HSE06 predicts that C on Si's site with added H near the interface of nitrided SiO2 on 4H-SiC(11-20) (site 2.3 Å into 4H-SiC from slab interface 1) (remark: one site in one model; the passivant doesn't stay bonded at the defect) has an integrated spin density in charge state 0 of 1 μB and a Hirshfeld spin on the main spin-bearing atom, C, q = 0 of 0.47 μB.
rev-vdW-DF2 gives the reaction TiCl4* → TiCl3* + Cl* on Al-terminated γ-TiAl(110) precovered with 8.8 Cl per nm² (1.37 nm² cell) (remark: this method missed its lab check on clean surfaces' barriers; the surface itself rearranges; the layer has a lower arrangement that the search missed; the layer rearranges into a higher form than its reference, and a lower one may exist; the search may have missed a lower arrangement of the layer; may include a further rebuilding of the surface; the layer is metastable; only an estimate, as no saddle converged) a forward activation barrier from the adsorbed reactant of 2.49 eV.
harmonic transition-state theory on r2SCAN+rVV10//rev-vdW-DF2 predicts that the reaction Ti(N(CH3)2)2Cl2* → Ti(CH3NCH2)(N(CH3)2)Cl2* + H* on Si-terminated C54-TiSi2(111) precovered with 17.6 Ti per nm² (in-plane cell area 1.36 nm²) (remark: the same calculation in rev-vdW-DF2 missed its lab check on clean surfaces' barriers; the program warned about an electronic state; an adsorbed state may be short-lived; it may split as it lands; may be too fast, as any rise to the separated fragments isn't counted) has a log10 kf(200 °C) in s⁻¹ of 9.4, a log10 kf(300 °C) in s⁻¹ of 10.1 and a log10 kf(400 °C) in s⁻¹ of 10.5.
HSE06 predicts that interstitial Mn in α-Si3N4 (remark: a lower state may be missing; less sure for a partly filled d or f shell; the host's gap may be too narrow; this method missed its lab check) has a (2−/3−) CTL above the VBM of 5.24 eV and a (2−/3−) CTL below the CBM of 0.89 eV.
r2SCAN with half a core hole gives an O atom (neighbours Ga at 1.90 Å (which has 4 O), Ga at 1.93 Å (4 O), Ga at 2.21 Å (5 O), In at 2.22 Å (6 O)) in amorphous In-Ga-Zn oxide (In:Ga:Zn = 3:2:1) (defect-free, quenched sample 4, 1 eV broadening, energy scale calibrated to ZnO's measured peak) (remark: such values missed their lab check; a learned potential made the glass) a photon energy at which the O K-edge absorption cross section first reaches 0.25 Mb of 532.73 eV, an intensity-weighted mean energy of the O K-edge absorption (528–548 eV) of 539.01 eV, an O K-edge XAS peak position (1st of 3 peaks) of 535.4 eV, a position of the 2nd of 3 oxygen K-edge absorption peaks of 540.8 eV and an energy of the 3rd of 3 peaks in the O K-edge XAS spectrum of 542.6 eV.
RPBE on rescaled r2SCAN geometries gives (0001) cleavage with Zr replacing Ru atoms at the fracture plane in Ru [P63/mmc] (zirconium sheet concentration 3.95/nm², equivalent to 1 in every 4 primitive planar cells, neutral supercell, split at an interlayer distance of 2.13 Å) (remark: the same calculation in r2SCAN missed its lab check) a change in relaxed cleavage energy per zirconium atom (energy of segregation from the crystal to the cleaved surface, negative means embrittlement) of -0.84 eV and a relative change in relaxed cleavage energy compared with the pristine crystal of -10.7 %.
rev-vdW-DF2 predicts that the band of the Al-Cl stretch of Cl bonded to Al (one mode per cell) at the reacting site after the step MoCl5 → MoCl4* + Cl* on Al(111) (clean) (in-plane cell area of 1.1 nm²) (remark: not checked against measurements; the product may have lower forms) has an IR intensity per cell with the field normal to the surface of 12 km/mol.
r2SCAN with semicore states gives an O atom (bonded to 1 In and 3 Zn at 2.01 to 2.11 Å) in a-InZnO (In:Zn = 2:1) (quenched sample no. 6, free of defects) (remark: such values missed their lab check; a learned potential made the glass) a ¹⁷O C_Q of -3.04 MHz.
HSE06 predicts that F substituting for O complexed with interstitial H in zircon (ZrSiO4) (q = -1, S = 1/2, approximately C1 symmetry) has a total fluorine spin population of 0.02 electrons, a total hydrogen spin population of 0.05 electrons, a total oxygen spin population of 0.17 electrons, a total silicon spin population of 0.03 electrons and a total zirconium spin population of 0.73 electrons.
r2SCAN+rVV10 predicts that the band of the antisymmetric Si-O stretch of O bonded to two Si (one mode per cell) at the reacting site before the step O-SiMe3* + ZnEt2 → O-ZnEt* + SiMe3Et (earlier: SiMe3(NMe2) binds at O-H and loses NMe2 as HNMe2) on low-cristobalite SiO2(101) (single-silanol coverage: 4.9 nm⁻²) (in-plane cell area of 1.6 nm²) (remark: not checked against measurements) has an IR intensity per cell with the field normal to the surface of 320 km/mol.
PBEsol ΔSCF on HSE06 geometries gives a Ga atom (bonded to 3 N at 1.95 to 1.97 Å and 1 O at 1.96 Å; 5.3 Å from the defect's centre; 0.8 Å into the GaN from the interface at the Ga face (0001) of GaN) at a Ga vacancy (charge 0; spin moment 3 μB; 6.1 Å into the GaN from the interface at the Ga face (0001) of GaN) in a stack of Al2O3/GaN(0001) (remark: atoms' shifts narrowly missed their lab check; one small model of the interface; the glass has partly ordered; the mean of any spin-split line) a ΔEB(Ga 2p) with respect to the mean EB inside the GaN without the defect of 0.30 eV.
PBEsol ΔSCF on r2SCAN+rVV10 geometries gives an N atom (in C6H18N3Ti; bonded to 2 C and Ti, and to Pt of the surface; one of 2 alike) of the adsorbed product of the step Ti(NMe2)4 → Ti(NMe2)3* + NMe2* on bare Pt(111) (coverage 0.94 per nm²) (remark: not checked against measurements; the program warned about the relaxation's electronic state; the product may have lower forms) a N 1s binding energy shift with respect to N bound to 2 C and one Ti in gas-phase TDMAT (work function of the adsorbate-free surface added) of 1.45 eV.
HSE06 predicts that a Si vacancy with added 3 H near the interface of HfO2/SiO2 on Si0.75Ge0.25(001) strained to Si (3.1 Å below interface 1 on the Si0.75Ge0.25 side, top SiO2/Si0.75Ge0.25(001) interface) (remark: one site in one model; not checked against measurements) has a binding energy (positive if bound) relative to 3 separate atoms of interstitial H 6.6 Å into the Si0.75Ge0.25 (Fermi level at the VBM of Si0.75Ge0.25) of 5.76 eV.
r2SCAN gives vacancy-mediated migration of Zr in tungsten carbide (W2C) [P-31m] (at a W lattice site with a paired W vacancy, rich limits bounded by the pure elements or by spontaneously forming vacancies, no competing compounds included) (remark: this method missed its lab check; diffusion in real samples may be far faster) a Q with thermal equilibrium vacancies (W-rich limit) of 4.44 eV and a Q with thermal equilibrium vacancies (C-rich limit) of 4.40 eV.
HSE06 ΔSCF gives an O atom (bonded to 2 In at 2.06 to 2.32 Å and 1 Hf at 2.21 Å; 2.3 Å from the defect's centre; 1.2 Å into the amorphous In2O3 from the interface) at an O vacancy with 2 N in place of 2 O beside it (charge +2; 0.6 Å into the amorphous In2O3 from the interface) in a stack of amorphous HfO2 on an amorphous In2O3 substrate (remark: atoms' shifts narrowly missed their lab check; one small model of the interface; includes a wider rearrangement of the stack) an O 1s core-level shift (CLS) referenced to the same atom in the defect-free cell of -0.08 eV.
HSE06 predicts that Ca substituting for Zr in monoclinic ZrO2 (charge -1, spin 1/2, about C1 symmetry, nucleus: Zr with 7 O at 2.05 to 2.26 Å, 4.77 Å from the atom with the most spin) (remark: this charge is never the stable one; the isotropic part is numerically unsure by about 3 MHz; the isotropic part lacks core polarization) has an isotropic ⁹¹Zr HFCC of -1.24 MHz.
RPBE on r2SCAN geometries predicts that Os substituting for Si in nickel silicide (NiSi2) [Fm-3m] (remark: not checked against measurements) has a solution energy of Os relative to bulk Os and bulk Si of 0.80 eV.
DD-PBE0 predicts that interstitial hydrogen in amorphous indium gallium zinc oxide (In:Ga:Zn = 2:3:1) (sample #6 (174 atoms), Fermi level at the CBM, relative to ½H2) (remark: a learned potential made the glass; the activation energy is too high, to judge by measurements) has a formation energy of the most stable site plus percolation barrier for migration, charge +1 of 0.82 eV.
HSE06 predicts that Sr substituting for Hf complexed with Y substituting for Hf in ferroelectric orthorhombic HfO2 (charge 0, spin 1/2, about C1 symmetry, nucleus: O with 2 Hf at 2.06 Å, 1 Y at 2.25 Å and 1 Sr at 2.86 Å, 2.61 Å from the atom with the most spin) (remark: a lower, rearranged state exists; the electron may be partly the host's own) has an oxygen-17 hyperfine interaction tensor eigenvalue closest to zero of -2.05 MHz, a ¹⁷O A-tensor eigenvalue of intermediate magnitude of -2.30 MHz, an oxygen-17 hyperfine interaction tensor eigenvalue farthest from zero of -31.8 MHz and a core-polarization contribution to the ¹⁷O isotropic hyperfine coupling constant of 8.24 MHz.
rev-vdW-DF2 predicts that the reaction Hf(CH3)2Cp2* → Hf(CH3)Cp2* + CH3* on Hf/N-terminated HfN(100) (remark: this method missed its lab check) has a TS energy vs. gas-phase reactant of -0.33 eV.
PBE0-D3(BJ)/SMD//B3LYP-D4 gives the aqueous-phase Si–N bond cleavage of Si(OSiH3)(NH2)2–NHSiH3 (silicon oxynitride cluster) by HF alongside HCl (3 more waters included explicitly, 1 mol dm⁻³ etchant with its components already associated, proceeds associatively, not by the lowest path found) (remark: this method missed its lab check; ωB97M-V's Si-N barriers are far below those from measured etch rates) a Gibbs free energy barrier at 25 °C (largest rise from the reactants or any preceding minimum) of 33.9 kJ mol⁻¹.
r2SCAN predicts that C on La's site in hexagonal La2O3 [P-3m1] (net spin 3 μB at charge +4 and 2 μB at charge +3, in a metastable form at charge +3) (remark: it has rearranged away from the named sites; the same atoms are lower as another defect; the spin is unsure; one charge would lose its carrier to a band; the host also self-traps holes; from an extrapolated curve; such barriers missed their lab check, and real ones can be far lower) has a classical hole capture barrier at charge +3 from the configuration coordinate diagram of 0.25 eV and a Marcus activation energy for hole capture by the defect in charge state +3 of 0.25 eV.
RPBE//rev-vdW-DF2 predicts that extra H atom on NiAl(110) (Al/Ni termination) at a pre-existing H coverage of 12.8 nm⁻² (in-plane cell area 0.94 nm²) (remark: the same calculation in rev-vdW-DF2 missed its lab check on clean surfaces) has a formation energy referenced to gas-phase H2 of 0.10 eV and a coverage-induced change in adsorption energy from the clean surface (positive if weaker) of 0.28 eV.
r2SCAN+rVV10 gives the band of the Si-Cl stretch of Cl bonded to Si (one mode per cell) at the reacting site after the step GeCl4(g) → GeCl3* + Cl* (at two bonded surface atoms (bare Si and bare Si)) on otherwise H-terminated Si(110) (in-plane cell area of 1.3 nm²) (remark: not checked against measurements; the product may have lower forms) an IR intensity per cell with the field normal to the surface of 6.7 km/mol.